- RbGdO2 [R-3m]: r2SCAN rms displacement at 298 K (Rb, c) 0.102 Å, rms displacement at 298 K (Rb, perpendicular to c) 0.113 Å, rms displacement at 298 K (Gd, c) 0.080 Å, rms displacement at 298 K (Gd, perpendicular to c) 0.064 Å, rms displacement at 298 K (O, c) 0.088 Å, rms displacement at 298 K (O, perpendicular to c) 0.083 Å
- Ba3Nb2VO9 [P-3m1]: r²SCAN+U highest phonon frequency 752 cm-1, highest longitudinal phonon frequency at gamma 751 cm-1, mean phonon frequency 311 cm-1, Debye temperature of the mean phonon frequency 597 K, widest phonon gap 12 cm-1, zero point energy 57.9 meV/atom